{"compound": "AlB2-type ScB2", "space_group": "P6/mmm", "measured": "formation enthalpy = -1.061 eV/atom (AlB2 type, solution calorimetry)", "method": "revTPSS", "ΔEf [eV per atom]": -0.91}